DFT results

1. Se-Ge-S glass (40 at.% Ge and 8 at.% S, balance Se): DFT-r2SCAN (remark: a learned potential made the glass) static k value 13.0
2. Te-As-Se-Ge glass (24 at.% As, 23 at.% Se and 15 at.% Ge, balance Te): DFT-r2SCAN (remark: a learned potential made the glass) static k value 16.9
3. Se-Ga-Si-Ge glass (28 at.% Ga, 20 at.% Si and 8 at.% Ge, balance Se): DFT-r2SCAN (remark: a learned potential made the glass) static k value 12.9
4. Al12.8Hf11.7Zr8.3La4.9O54.3N8.1 glass: DFT-r2SCAN (remark: a learned potential made the glass) static k value 18.6
5. (Ti0.55Hf0.45)O2 glass: DFT-r2SCAN (remark: a learned potential made the glass) static k value 25.1
6. Si0.712C0.288:H glass (34 at.% H, ρ = 2.219 g/cm³): DFT-r2SCAN (remark: a learned potential made the glass) static k value 9.64
7. Al22.2Hf17.4O44.7N15.7 glass: DFT-r2SCAN (remark: a learned potential made the glass) static k value 14.7
8. SiB0.124 glass (ρ = 2.267 g/cm³): DFT-r2SCAN (remark: a learned potential made the glass) static k value 18.7
9. indium tin hafnium oxide glass (In0.59Sn0.26Hf0.15O1.705): DFT-r2SCAN (remark: a learned potential made the glass) static k value 17.0
10. Te-Si glass (32 at.% Si, balance Te): DFT-r2SCAN (remark: a learned potential made the glass) static k value 10.9
11. Hf23.5Y12.1Al4.9O34N25.6 glass: DFT-r2SCAN (remark: a learned potential made the glass) static k value 19.9
12. melt-quenched amorphous silicon boron yttrium oxide (B/(Si+B+Y) = 0.35, Y/(Si+B+Y) = 0.29): DFT-r2SCAN (remark: a learned potential made the glass) static k value 8.50